- hydroxylated α-Al<sub>2</sub>O<sub>3</sub> (0001) with a bridging OH density of 15.3 nm⁻², reaction O-H* + Si(NCO)4 → O-Si(NCO)3* + HNCO (first ligand exchange), periodic cell with a 1.37 nm² cross section: r2SCAN+rVV10 (remark: this method missed its lab check on barriers) activation energy E<sub>a</sub> measured from the adsorbed state 0.82 eV, transition state energy E<sub>TS</sub> referenced to the non-interacting reactants -0.17 eV, reverse activation barrier E<sub>a</sub>,r with respect to the adsorbed products 1.19 eV, overall energy barrier including desorption (largest rise from any state to a subsequent one) 0.82 eV
- TiI4 adsorbed on Si-terminated C54-TiSi2(111) precovered with 3.7 N(CH3)2 per nm², 1.36 nm² cell: optB88-vdW//rev-vdW-DF2 (remark: the same calculation in rev-vdW-DF2 missed its lab check on clean surfaces; an adsorbed state may be short-lived; it binds differently on the clean surface) ΔΔE_ads vs. clean surface (positive = weaker binding) 0.42 eV
- (101) face of α-cristobalite (SiO<sub>2</sub>) bearing 4.9 single silanols (≡Si–OH) per square nanometre, reaction O-Zr(NEtMe)3* → O-Zr(NEtMe)(NMeCHMe)* + HNEtMe (hydrogen transfer between ligands; following O-H* + Zr(NEtMe)4 → O-Zr(NEtMe)3* + HNEtMe; the grafted Zr is bonded to one O and one OH of the surface), periodic cell with a 1.63 nm² cross section: HSE06-D3(BJ)//r2SCAN+rVV10 calculated pre-reaction bandgap of the thin slab with surface states included 4.35 eV, vacuum-aligned highest occupied eigenvalue of the initial slab -5.37 eV, vacuum-aligned lowest empty level of the slab before the surface reaction -1.02 eV, calculated E<sub>gap</sub> (thin slab, incl. surface states, TS) 3.89 eV
- a-In–Ga–Zn–O with cation ratio In:Ga:Zn = 3:2:1, Ga atom (bonded to 4 O; 2.95 Å from the defect) (the higher in shift of 2 such) at an O vacancy (charge +2; the missing O was bonded to 1 In and 2 Ga; nearest metals Ga at 1.7 Å, In at 2.3 Å, Ga at 2.9 Å, Ga at 3.0 Å and In at 3.5 Å): r2SCAN meta-GGA (remark: not checked against measurements; a learned potential made the glass; without the cell's charged background, about 0.2 eV higher per unit of positive charge; with the core hole its sign may differ) initial-state contribution to the Ga 1s binding energy shift from the average over Ga atoms in the defect-free film -0.03 eV, Ga 1s BE shift (initial state only, same atom, defective minus pristine) 0.20 eV
- O diffusion along the Σ13 (510)[001] symmetric tilt grain boundary in fcc Cu: DFT (PBEsol) (remark: the same calculation in r2SCAN missed its lab check) sum of migration energy along [001] and any defect formation energy 0.33 eV, sum of migration energy along [1-50] and any defect formation energy 1.44 eV, change in diffusion activation energy from bulk to boundary (direction of lowest activation energy) -0.24 eV, E<sub>a</sub>,gb(min) − E<sub>a</sub>,bulk + ΔE<sub>seg</sub> -1.56 eV
- monoclinic ZrO2 (P21/c), Nb on Zr's site next to interstitial H, charge -1, spin 1/2, about C1 symmetry, nucleus: Nb with 1 H at 1.77 Å and 7 O at 2.08 to 2.34 Å, part of the defect and with the most spin: PBEsol on HSE06 geometries (remark: transition-metal guests' couplings missed their lab check; the orbital term is left out, and may be large) anisotropic hyperfine constant b of ⁹³Nb (A∥ = a + 2b) -85.0 MHz
- TiI4/Al3Ti(110) (Al termination, CH3 precoverage 7.1 nm⁻²), 1.4 nm² cell: r2SCAN+rVV10//rev-vdW-DF2 (remark: the same calculation in rev-vdW-DF2 missed its lab check on clean surfaces; the layer has a lower arrangement that the search missed; the search may have missed a lower arrangement of the layer; the layer is metastable) adsorption energy E<sub>ads</sub> (negative = bound) -0.47 eV
- molybdenum (Im-3m), Ru-H pair (Ru on Mo's site and interstitial H), 2.85 Å pair in a 108-site cell, 2 host atoms common to both first shells, H–Mo coordination number 4: RPBE on rescaled r2SCAN geometries (remark: not checked against measurements) E<sub>bind</sub> (> 0 attractive, < 0 repulsive) 0.009 eV
- acid hydrolysis reaction of Si(OH)<sub>3</sub>-OTi(OH)<sub>3</sub> with H<sub>3</sub>O⁺ (aqueous Si–O cleavage, Ti silicate cluster model), plus 3 explicit H2O, etchant conc. 1 M, proceeding associatively: PBE0-D3(BJ)/SMD//B3LYP-D4 (remark: this method missed its lab check; the change with temperature is unreliable; the metal has fewer neighbors than in many solids, so may react far more easily than its film; the metal may hold too few waters; forms with a further bridge, which can be much lower, were left out) base-10 logarithm of the per-bond Eyring rate in s⁻¹ at 80 °C and an etchant concentration of 1 mol L⁻¹ 2.2, base-10 logarithm of the per-bond Eyring rate in s⁻¹ at 160 °C and an etchant concentration of 1 mol L⁻¹ 2.2
- a-In–Ga–Zn–O with cation ratio In:Ga:Zn = 3:1:1, In atom (bonded to 6 O; 3.51 Å from the defect) at an O vacancy (charge 0; the missing O was bonded to 3 In and 1 Zn; nearest metals In at 2.0 Å, In at 2.1 Å, Zn at 2.5 Å, In at 2.7 Å and Zn at 2.9 Å): r2SCAN meta-GGA (remark: such values missed their lab check, which had only other elements; a learned potential made the glass; it may ionize in a larger cell) ¹¹⁵In quadrupole coupling C_Q (eQV_zz/h) -119 MHz, EFG asymmetry parameter η 0.64
- an antiparallel bilayer of GaSe-type AlSe on GaSe midway between AbbA BaaB and AbbA CbbC stacking, sites lettered from the bottom, anions in capitals, strained to a common lattice: rev-vdW-DF2 (remark: not checked against measurements) potential step (top vacuum minus bottom vacuum) 36.4 mV
- gas-phase formation of SiCl(CH<sub>2</sub>CH<sub>3</sub>)<sub>3</sub> and Zn(C<sub>2</sub>H<sub>5</sub>)(CH<sub>3</sub>) from SiCl(CH<sub>2</sub>CH<sub>3</sub>)<sub>2</sub>(CH<sub>3</sub>) and Zn(C<sub>2</sub>H<sub>5</sub>)<sub>2</sub> via ligand exchange: ωB97M-V//ωB97X-D3(BJ) (remark: not checked against measurements) 298 K reaction enthalpy -11.9 kJ mol⁻¹, free enthalpy of reaction Δ<sub>r</sub>G at 100 °C and 1 bar -8.8 kJ mol⁻¹, free enthalpy of reaction Δ<sub>r</sub>G at 200 °C and 1 bar -7.9 kJ mol⁻¹, free enthalpy of reaction Δ<sub>r</sub>G at 300 °C and 1 bar -6.9 kJ mol⁻¹, free enthalpy of reaction Δ<sub>r</sub>G at 400 °C and 1 bar -6.0 kJ mol⁻¹